Computed values

formula  space group  method  result
PdICl  P2_1/c, no. 14  r2SCAN+rVV10  net magnetic moment 0.00 μB/atom
orthorhombic TaLaO4  -  r2SCAN  density 7.76 g/cm³; energy above competing phases -49 meV/atom; cohesive energy 7.39 eV/atom
Co2YKO5  P4/mmm, no. 123  r2SCAN+U  calculated band gap 0.82 eV
TlAgTeO3  Iba2  DD-r2SCANH with spin-orbit coupling  excess of the least direct gap over the band gap by DD-r2SCANH 0.03 eV
Li2TiWO6  R3  HSE06  calculated least direct gap 4.53 eV
CoMgGe  Pnma, no. 62  r2SCAN  net magnetic moment 0.00 μB/atom
Ba2TiGe2O8  P4bm  r2SCAN  formation energy -2.70 eV/atom
Be2Pt  Pnma, no. 62  r2SCAN  net magnetic moment 0.00 μB/atom